Calculated properties

| Formula | Symmetry | Functional | Result |
|---|---|---|---|
| SnCaS₂ | P2₁/c, No. 14 | r²SCAN+rVV10 | mass density 3.84 g/cm^3; energy relative to competing phases 61 meV/atom; cohesion energy 4.40 eV per atom |
| TaCsB₆O₁₂ | R3̄, No. 148 | r²SCAN+rVV10 | mass density 3.90 g/cm^3; cohesion energy 6.75 eV per atom |
| Y₂PBr₂ | R3̄m, No. 166 | rev-vdW-DF2 | mass density 4.55 g/cm^3; energy relative to competing phases -74 meV/atom; density of states at the Fermi energy 0.26 per eV per atom |
| CsFe2P2 | I4/mmm | DFT-PBE | mass density 4.90 g/cm^3; energy relative to competing phases -6 meV/atom; cohesion energy 4.02 eV per atom; density of states at the Fermi energy 0.72 per eV per atom |
| Ca2V2O7 | C2/m | DFT-r2SCAN | mass density 3.02 g/cm^3; energy relative to competing phases -47 meV/atom; cohesion energy 6.05 eV per atom |
| MgAu9 | P2/m | DFT-r2SCAN | mass density 17.01 g/cm^3; energy relative to competing phases 45 meV/atom; cohesion energy 3.38 eV per atom; density of states at the Fermi energy 0.29 per eV per atom |
| LiBa2MoO6 | Fm-3m | r²SCAN+U | mass density 5.78 g/cm^3; energy relative to competing phases 82 meV/atom; density of states at the Fermi energy 0.52 per eV per atom |
| Be₂Na₂O₃ | P2₁/c, No. 14 | DFT-r2SCAN | mass density 2.98 g/cm^3; energy relative to competing phases 16 meV/atom; cohesion energy 4.93 eV per atom |